Simulation summary

Compound & Space group & Case & Functional & Average electron effective mass [mₑ] \\
\hline
AlB5As6 & P-62m & - & PBE+D3 & 0.32 \\
Th2N2BrCl & P21/m & +1.5% biaxial strain in the (001) plane & r²SCAN+rVV10 & 0.69 \\